DFT results

HS–Si–NH–Si–Br dimer under +0.5% strain
functional: DFT (PBE)
destabilization energy from strain and crowding: 0.75 eV per dimer
ionization energy EI: 5.03 eV

tetragonal Pt3PaGe (I4mm)
functional: DFT (r2SCAN)
formation energy from the elements: -0.8 eV/atom

orthorhombic Os2AcB2 (Fddd)
functional: DFT (r2SCAN)
formation energy from the elements: -0.4 eV/atom

Pt/Ru(0001) at 90 °C
functional: RPBE adsorption energies and vibrations in a desorption rate by detailed balance
temperature of desorption: 225 K